Computed values

crystal	space group	functional	interband ε2 (0.5 eV)	interband ε2 (0.75 eV)	interband ε2 (1 eV)	interband ε2 (1.25 eV)	interband ε2 (1.5 eV)	interband ε2 (2 eV)
Sc4AuCSb	Cmcm	r²SCAN	37	32	20	17	15	12